Calculated properties

compound & system & functional & mean 2D Young's modulus [N/m] \\
\hline
WSSe & 2D sheet & GGA-PBEsol & 137.3 \\
ScSbSeTe$_2$ & 2D sheet & SevenNet-0 (machine-learned potential) & 49.34 \\
Ga$_2$SeS & 2D sheet & r2SCAN meta-GGA & 82.79 \\
ReSSe & 2D sheet & PET-OMat-S (machine-learned potential) & 45.78 \\
SnO$_2$ (tin(IV) oxide) & 2D sheet & GGA-PBE & 110.5 \\
ZrSn$_3$S$_7$Se & 2D sheet & PET-OMat-S (machine-learned potential) & 55.85 \\
InGaS2 & sheet & DFT-LDA & 70.73 \\
GeSb$_2$Te$_4$ (GST-124) & 2D sheet & GGA-PBE & 83.93 \\
BSb (boron antimonide) & 2D sheet & GGA-PBE & 87.75 \\
NbSeS & sheet & PET-OMAD-S (machine-learned potential) & 62.11 \\
MoTe$_2$ (molybdenum(IV) telluride) & 2D sheet & AM05 & 86.17 \\
GeSSe & sheet & GGA-PBE & 59.81 \\
HfSeTe & 2D sheet & GGA-PBEsol & 45.76 \\
Y2OSe2 & sheet & PET-MAD-S 1.6+D3(BJ) (machine-learned potential) & 189.8 \\
GeSb$_2$Se$_4$ & 2D sheet & SevenNet-l3i5 (machine-learned potential) & 54.85 \\
ZrS$_2$ (zirconium disulphide) & 2D sheet & GGA-PBEsol & 76.01 \\
ZrSSe & 2D sheet & MACE-MPA-0 (machine-learned potential) & 62.30 \\
HfSe$_2$ (hafnium(IV) selenide) & 2D sheet & GGA-PBE & 66.31 \\
Ga$_2$TeSe & 2D sheet & GGA-PBE & 57.92 \\
PbSe (lead monoselenide) & 2D sheet & CHGNet 0.3.0 (machine-learned potential) & 12.74 \\
GaS (gallium monosulfide) & 2D sheet & r2SCAN meta-GGA & 88.42 \\
PtSSe & 2D sheet & GGA-PBEsol & 72.63 \\
Tl$_2$S (dithallium sulfide) & 2D sheet & GGA-PBEsol & 13.53 \\
Al$_3$P$_2$N & 2D sheet & PET-OMAD-S (machine-learned potential) & 66.00 \\